Simulation summary

r²SCAN predicts that a neutral Sr vacancy defect (site 2 of 2) in Sr2Ag2PBi [P3m1, no. 156] (24-atom cell, from the pure elements) has an E_form of 3.01 eV.
HSEsol+SOC gives IrMoZrHf(110) [F-43m, no. 216] (4.6 Å film) a work function φ of 4.22 eV.
r²SCAN+rVV10 predicts that a neutral Co-on-Al antisite in HfCo2Al [Fm-3m] (32-atom cell, from the pure elements) has an E_form of 2.02 eV.
r²SCAN gives a neutral Ba vacancy defect (site 2 of 2) in Ba6NO3F2 [C2/m, no. 12] (36-atom cell) an average displacement of first-nearest-neighbor atoms away from the defect site of 0.278 Å and a largest displacement of a host atom of 0.397 Å.
r²SCAN+SOC gives In2YBa [P4/mmm, no. 123] an electronic density of states near the Fermi level (within about 0.2 eV) of 0.628 states/eV per atom and an average electron speed at the Fermi level of 4.908 10⁵ m/s.
r²SCAN+D3(BJ) gives the (101) surface of LaAgF4 [P4/mmm] (9.9 Å film) a γ_surf of 0.54 J/m².
HSEsol gives a (001) surface slab of VEuO4 (about 11 Å thick, with Se for the outermost O) (remark: doubtful: the run may have ended in a false, metastable or unconverged electronic or spin state) a maximum local spin moment of 6.363 Bohr magnetons.
GGA-PBEsol gives a neutral N vacancy in CsCdN3O6 [R3] (33-atom cell) a total magnetic moment per cell of 1 Bohr magnetons and a maximum local spin moment of 0.357 Bohr magnetons.
HSE gives VGaO4(001) [C2/m, no. 12] (12.4 Å film) an E_vac − E_VBM of 7.88 eV.
r²SCAN gives the (100) surface of LaIrAuGa2 [P4/nmm] (8.6 Å film) a γ_surf of 1.11 J/m².
DFT-LDA predicts that Sb12Se2Te21 [P1, no. 1] (far pair) has a theoretical energy of the lowest unoccupied state relative to the highest occupied state of 0.000 eV.
optPBE-vdW gives a neutral Sb vacancy (site 1 of 5) in BiSb5Se6Te3 [P1] (30-atom cell, from the pure elements) (remark: doubtful: it includes the strain energy of another functional's geometry) an E_form of 1.58 eV.